{"compound": "(0001) surface of α-Al₂O₃, hydroxylated with 15.3 bridging OH per nm²", "system": "reaction O-H* + O-Ge(OH)3* → (O)2Ge(OH)2* + H2O (condensation; following O-H* + GeCl4 → O-GeCl3* + HCl and then O-GeCl3* + H2O → O-GeCl2(OH)* + HCl and then O-GeCl2(OH)* + H2O → O-GeCl(OH)2* + HCl and then O-GeCl(OH)2* + H2O → O-Ge(OH)3* + HCl; the grafted Ge is bonded to one O and two OH of the surface), computational cell spanning 1.37 nm^2", "method": "rev-vdW-DF2//r2SCAN+rVV10", "remark": "not checked against measurements", "reverse barrier from the adsorbed products [eV]": 0.49}